DFT results

In adsorbed on free-standing monolayer 1T-ZrS2 was studied in dielectric-dependent range-separated hybrid r2SCAN (remark: depends on the cell's size; such values missed their lab check), where its (0/−) level relative to the valence band maximum equals 2.54 eV, its (0/−) level's depth below the conduction band minimum equals 0.31 eV and its Fermi-level position of the 0/-1 charge-state transition, with the vacuum level as zero equals -4.96 eV. Within ωB97M-V/C-PCM//B3LYP-D4, the aqueous cleavage of the Si-O bond of SiF-O at a corner of the prism Si6O9, on the edge between its two triangles, whose other corners bear H (a cluster model of SiO2) by HF with H3O⁺ (explicit solvation by 3 extra waters, 1 molar etchant in preassociated form, associative channel, distinct from the lowest channel identified) (remark: this method missed its lab check) is found to have a maximum Gibbs energy rise from the reactants or any minimum to a later transition state at 25 °C of 72.2 kJ/mol. The reaction Si3H8(g) → SiH(SiH3)2* + H* (dissociative adsorption) at facing atoms of two dimer rows (bare Si and bare Si) on adsorbate-free Si(001)-(2 × 1) (simulation box cross-sectional area: 2.36 nm2) was studied in rev-vdW-DF2//r2SCAN+rVV10 (remark: not checked against measurements), where its reactant Ead (negative for exothermic adsorption) equals -0.84 eV. The band of the antisymmetric C-H stretch of CH3 bonded to Al (2 modes per cell) at the reacting site before the step Cl* + AlMe2* → AlMe2Cl (earlier: AlMe2Cl monomer dissociates at its bond to Cl) on clean (111) surface of iridium (computational cell 1.0 nm² in area) was studied in GGA-PBEsol (remark: such values missed their lab check in r2SCAN+rVV10), where its mean harmonic wavenumber weighted by IR intensity equals 3045 cm-1. Within RPBE ΔSCF on r2SCAN+rVV10 geometries, an F atom (bonded to Ta; F-Ta 1.84 Å) of intact adsorbed TaF5 on clean (111) surface of copper (coverage = 1.14/nm2) (remark: not checked against measurements; a charge-transfer final state, so the main line may lie higher) is found to have a ΔEB(F 1s) + Φ(adsorbate-free surface), relative to the average over 5 F bonded to Ta in gaseous TaF5 of -2.66 eV. Within RPBE, P diffusion in bulk bcc Mo (remark: the same calculation in r2SCAN missed its lab check) is found to have an energy of substitutional P relative to the lowest-energy P configuration there of 0.00 eV, a ΔE(P_Mo–V_Mo) vs. the lowest-energy P configuration there of 2.44 eV and a P interstitial(cy) energy relative to the P ground-state configuration there of 3.55 eV. InGaZnO4 (R3m) with Nb on 4% of the Ga sites (4.9×10²⁰ cm⁻³) (crystal with Ga and Zn in separate layers, periodic array of neutral dopants, at the undoped r2SCAN lattice, site symmetry m, no spin-orbit coupling) was studied in LAK on r2SCAN geometries (remark: not checked against measurements), where its Fermi level relative to the conduction band minimum in the rigid-band model of the undoped host with the same number of electrons equals 1.107 eV and its rigid-band density of states at the Fermi level of the undoped host at the same electron concentration equals 1.7e+21 per eV per cm³. The S–C complex (S_N–C_N) in wurtzite aluminium nitride (space group P63mc) (charge 0, Cs symmetry, atom: the defect's C, with 4 Al as neighbours) was studied in HSE06 at r2SCAN's lattice, where its Einstein wavenumber ν̃_E in the stiffest direction with the remaining atoms held fixed equals 782 cm-1. Within ωB97X-D3(BJ), the product complex for the gas-phase ligand-exchange reaction Mo(C2H5)Cl3 + Zn(C2H5)2 → Mo(C2H5)2Cl2 + Zn(C2H5)Cl (triplet state) is found to have a r_Zn–Cl (bond formed during the reaction) of 2.28 Å and a Mayer bond order of the Zn–Cl bond formed in the reaction of 0.58. The W–Sr complex (W_Hf–Sr_Hf) in hafnium zirconate (space group Pc) (alloy with ordered site occupancies, energetically preferred defect structure taken separately for each charge) was studied in HSE (remark: the supercell may bias an open shell's anisotropy; it may have changed its form; not checked against measurements), where its ΔE_form (+2% biaxial strain, (001) plane, q = -1, EF at VBM) equals -365 meV. Within LAK on r2SCAN geometries, an O atom (bonded to 2 In and 2 Zn; 3.72 Å from the defect) at an O vacancy holding one H (charge -1; as H on metal; the missing O was bonded to 1 In and 3 Zn; nearest metals Zn at 2.0 Å, Zn at 2.2 Å, In at 2.2 Å, Zn at 2.4 Å and Zn at 3.2 Å) in In-Ga-Zn oxide (amorphous, 2:1:3 metal atomic ratio) (remark: such values missed their lab check; a learned potential made the glass; it may ionize in a larger cell; metals trap two of the electrons, and in HSE06 such forms are almost never as stable as charge +1) is found to have a NQCC C_Q for ¹⁷O of 1.86 MHz. Within LAK ΔSCF on r2SCAN geometries, an O atom (neighbours Zn at 1.98 Å (which has 4 O), Zn at 1.98 Å (4 O), Zn at 2.00 Å (4 O), Zn at 2.04 Å (4 O); 2.73 Å from the defect) at an O vacancy holding one H (charge +1; as H on metal; the missing O was bonded to 5 Zn; nearest metals Zn at 1.9 Å, Zn at 2.3 Å, Zn at 2.3 Å, Zn at 2.4 Å and Zn at 2.7 Å) in amorphous Ga-Zn oxide (Ga:Zn = 1:5) (remark: not checked against measurements; a learned potential made the glass; without the cell's charged background, about 0.2 eV higher per unit of positive charge) is found to have an O 1s XPS binding energy shift vs. the mean over O atoms in the defect-free film of 0.23 eV. Within GGA-PBEsol, the band of the symmetric Mo-Cl stretch of Cl bonded to Mo (one mode per cell) at the reacting site before the step O-MoCl4* + SiH4 → O-MoHCl3* + SiH3Cl (earlier: MoCl5 binds at O-H and loses Cl as HCl) on alpha-cristobalite SiO2 (101) surface carrying 4.9 × 10¹⁴ single silanols/cm² (computational cell 1.6 nm² in area) (remark: not checked against measurements) is found to have an integrated IR absorption intensity per cell, polarised along the surface normal of 22 km/mol. Within DD-PBE0 on HSE06 geometries, S on O's site next to Ta on Hf's site in monoclinic HfO2 (space group P21/c) (charge -1, spin 1, on the O site with 3 Hf at a mean 2.08 Å, about C1 symmetry, nucleus: Ta with 6 O at 2.14 to 2.24 Å and 1 S at 2.33 Å, part of the defect and with the most spin) is found to have an atomic spin population (Voronoi partitioning) of 1.231 electrons. Interstitial O in cubic Y2O3 (space group Ia-3) (net spin 0 μB at charge 0 and 1 μB at charge -1, in a metastable form at charge 0) was studied in r²SCAN (remark: one charge is never the lowest (negative U); one vibration describes it poorly; such values missed their lab check), where its effective phonon energy ħΩ in charge state 0, along the 0/-1 configuration coordinate equals 38 meV and its effective phonon energy ħΩ in charge state -1, along the 0/-1 configuration coordinate equals 33 meV. Within r²SCAN, an As vacancy with added F near the Al2O3/As-terminated GaAs(001) interface (d = 0.7 Å into GaAs, interface 1: upper As-term. GaAs(001)/Al2O3) (remark: one site in one model; includes a wider rearrangement of the stack; the defect moves or rebonds away from this site; its depth differs with its charge; not checked against measurements) is found to have a binding energy relative to an isolated F atom with the Fermi level at midgap of GaAs (positive = bound) of 6.41 eV and a binding energy with respect to free atomic fluorine for a Fermi level at the GaAs conduction-band edge (positive means favourable) of 5.99 eV.